Task: estimate the GGA-PBEsol result for GaInO3 [Cm, No. 8].
Answer: unit cell dimension a 12.52 angstrom, lattice constant b 3.230 angstrom, c lattice constant 6.026 angstrom, density ρ 6.417 g/cm3, mean NN distance 1.944 angstrom and β (conventional cell) 98.96 °

Task: estimate the GGA-PBE result for RuCoSi2 [P21] (remark: doubtful: the average over energy may be far from the value at the Fermi level itself, and can even change the other way).
Answer: density of states N(E) averaged over approximately EF ± 0.2 eV 0.465 states/eV per atom and electron spin polarization in an energy window around EF -15.36 %